Computed values

Calculations on Al$_{3}$MnTiHf$_{2}$ (space group P6mm) (uniaxial strain ∥ [11$\bar{2}$0]: +2%) with r²SCAN+rVV10 (remark: doubtful) yield an atomic volume of 17.3 Å^3/atom.
Calculations on Zn$_{3}$Ca$_{2}$STe$_{4}$ (space group R3m) with DFT-HSE06 (remark: doubtful: it includes the strain energy of another functional's geometry) yield a formation energy from the elements of -1.05 eV atom⁻¹.
Calculations on HgZnCd$_{4}$Se$_{6}$ (space group Cm) with r²SCAN+rVV10 yield an atomic volume of 27.4 Å^3/atom.
Calculations on TaNiSi4 (space group R-3m) with PET-OMat-S (machine-learned potential) yield a G$_{H}$ of 63.23 GPa, an E$_{VRH}$ of 164.6 GPa, a single-crystal elastic constant C11 of 197.0 GPa, a single-crystal elastic constant C12 of 105.7 GPa, a single-crystal elastic constant C13 of 91.72 GPa and a single-crystal elastic constant C33 of 281.0 GPa.